{"formula": "Cs2KNiF6 (cesium potassium nickel fluoride)", "sg": "Fm-3m", "xc": "PET-OMat-S (machine-learned potential)", "average volume per atom [A^3/atom]": 19.0}
{"formula": "ZnPb3STe3", "sg": "R3m", "case": "fixed Cd3ZnSTe3 cell", "xc": "r2SCANh", "remark": "doubtful: a control may not isolate what it is meant to, or may not be quite as described", "calculated energy gap [eV]": 1.04}
{"formula": "C8H6Se2", "sg": "P21/c", "case": "at 1 GPa", "xc": "rVV10", "average volume per atom [A^3/atom]": 11.3}
{"formula": "MnNi2", "sg": "P21/m", "case": "+1.5% uniaxial strain along [100]", "xc": "SevenNet-0 (machine-learned potential)", "ΔE vs. the undeformed cell [meV/atom]": 0.867, "longitudinal stress in uniaxial tension (+) or compression (−) [GPa]": 1.582}
{"formula": "Mn23B6 (manganese boride)", "sg": "Fm-3m", "case": "at 1.5 GPa", "xc": "SevenNet-l3i5 (machine-learned potential)", "bulk modulus B0 [GPa]": 266}
{"formula": "BaCuZnGe2", "sg": "I-4m2", "xc": "HSE06 hybrid DFT", "heat of formation [eV/atom]": -0.39}
{"formula": "TaGe (tantalum germanide)", "sg": "Fm-3m", "xc": "DFT-LDA", "DOS near EF (about ±0.2 eV) [states/eV per atom]": 0.639, "average electron speed at the Fermi level [10⁵ m/s]": 5.789}
{"formula": "LiLa2FeO6 (lithium lanthanum iron oxide)", "sg": "R-3", "case": "+1.5% axial strain along [0001] at fixed cross-section", "xc": "WC", "remark": "not the ground state", "maximum site-projected spin moment [μ_B]": 2.296}
{"formula": "PbSnZn2Te4", "sg": "P3m1", "xc": "r2SCAN meta-GGA", "harmonic average of the effective mass of holes over crystal directions [m0]": 0.406, "median photon energy of the optical transitions [eV]": 3.712}
{"formula": "Ti3HfO (titanium hafnium oxide)", "sg": "Pm-3m", "xc": "PBEsol+DMFT", "largest long-lived d-shell local moment in the paramagnetic state [μ_B]": 0.149, "largest unscreened (instantaneous) d-shell local moment [μ_B]": 1.611, "quasiparticle mass enhancement 1/Z": 1.175}
{"formula": "C22H24S2", "sg": "P-1", "case": "at 2 GPa", "xc": "GW (G0W0@r2SCAN)", "calculated energy gap [eV]": 4.22}
{"formula": "Cu3TeF8", "sg": "C222", "xc": "r2SCAN-L", "remark": "doubtful: it includes the strain energy of another functional's geometry", "heat of formation [eV/atom]": -1.52}
{"formula": "UWN4 (uranium tungsten nitride)", "sg": "P4/mmm", "xc": "HSE06 hybrid DFT", "calculated energy gap [eV]": 0.00}
{"formula": "VMoCl6 (vanadium molybdenum chloride)", "sg": "R-3", "xc": "HSE06 hybrid DFT", "heat of formation [eV/atom]": -1.29}
{"formula": "Y2SiSe", "sg": "R-3m", "xc": "MACE-MPA-0 (machine-learned potential)", "Voigt–Reuss–Hill shear modulus [GPa]": 40.42, "Hill-averaged Young's modulus [GPa]": 99.82, "stiffness matrix element C11 [GPa]": 106.9, "stiffness matrix element C12 [GPa]": 32.28, "stiffness matrix element C13 [GPa]": 43.36, "stiffness matrix element C33 [GPa]": 114.4}
{"formula": "C10H24Cu2N4O8", "sg": "P-1", "case": "at 0.5 GPa", "xc": "rVV10", "remark": "not the ground state", "net magnetic moment μ [μ_B/atom]": 0.04}